Calculated properties

Q: What does PBE give for the (11-20) face of wurtzite indium(III) nitride in P63mc (7.1 Å film)?
A: The CBM depth below vacuum is 4.78 eV.
Experimentally, InN (P63mc) has an electron affinity of 5.8 eV (approximate).